DFT results

HgLa₂O₂S₂ in #137 by HSE06 -> magnetic moment 0.00 Bohr magnetons per atom
Ga₁₂CoU₄ in #229 by r2SCAN -> mean atomic volume 18.4 Å^3/atom
GeAs in C2/m by r2SCAN -> incompressibility 25 GPa
OsCrCa₂O₆ in #146 by r2SCAN -> crystallographic density Dx 5.65 g cm⁻³, energy above the lowest-energy combination of other phases 93 meV/atom, cohesive energy Ec 5.63 eV/atom
WNF₃ in #36, without spin polarization by r2SCAN+U+rVV10 -> mean atomic volume 13.0 Å^3/atom
ULuF₈ in #81 by r2SCAN+U -> mean atomic volume 12.4 Å^3/atom
magnesium cyanamide in #166 by r2SCAN -> Debye sound velocity 3.33 km s⁻¹, maximum sound velocity over all directions 12.78 km s⁻¹, speed of the slowest acoustic mode in its slowest direction 1.44 km s⁻¹, longitudinal acoustic impedance of the polycrystalline aggregate 19.0 MRayl, Cahill minimum thermal conductivity κ_min at 300 K 1.29 W m⁻¹ K⁻¹
TiNF in Imma by r2SCAN+rVV10 -> formation energy from the elements -2.40 eV/atom
Rb6(As2O7)(ClO4)2 in R-3m by r2SCAN -> electronic dielectric permittivity εel (r2SCAN meta-GGA) 2.30
V6WRe in Pm-3 by r2SCAN -> magnetic moment 0.00 Bohr magnetons per atom
Os₂Hg₂O₇ pyrochlore by r2SCAN -> formation energy from the elements -0.90 eV/atom
TiNp₂ in #191 by r2SCAN -> magnetic moment 0.00 Bohr magnetons per atom
ZnPbF₆ in #148 by HSE06 -> calculated minimum vertical gap between the valence and conduction bands 4.13 eV
CdSrK₂Sb₂ in #26 by r2SCAN+rVV10 -> magnetic moment 0.00 Bohr magnetons per atom
GaMn₂La₂Ge₃ in #119 by PBE -> largest site-resolved magnetic moment 3.05 Bohr magnetons, saturation magnetic polarisation Js 0.00 T, Fermi-level spin polarization magnitude 0.0 %, energy of the lowest non-ferromagnetic order relative to the ferromagnetic state -85 meV per magnetic atom
lithium antimonate in #52 by r2SCAN -> modulus of rigidity (G) 70.8 GPa, Young's modulus 176 GPa
Ni₃LiH₄ in #223 by r2SCAN -> crystallographic density Dx 5.80 g cm⁻³, cohesive energy Ec 3.17 eV/atom, total DOS at the Fermi energy 0.266 per eV per atom
MgK₂C₄ in #122 by r2SCAN -> crystallographic density Dx 1.71 g cm⁻³, energy above the lowest-energy combination of other phases 194 meV/atom, cohesive energy Ec 4.68 eV/atom
Rh₂ErLi in #225, compare: mixture by RPBE (remark: 4f levels left out) -> V_RPBE 16.73 Å^3/atom, RPBE formation energy -0.510 eV/atom
AuKO in #139 by PBE -> mean atomic volume 22.8 Å^3/atom
cubic perovskite rubidium cadmium chloride by HSE06 -> calculated bandgap energy 3.20 eV
delafossite copper aluminum oxide in #166 by PBE -> formation energy from the elements -2.04 eV/atom
Na₃Ta₃O₁₂B₂ in #189 by r2SCAN -> crystallographic density Dx 5.44 g cm⁻³, energy above the lowest-energy combination of other phases 49 meV/atom, cohesive energy Ec 6.46 eV/atom
CsBrF₂ in #166 by r2SCAN+rVV10 -> modulus of rigidity (G) 12 GPa, Young's modulus 31 GPa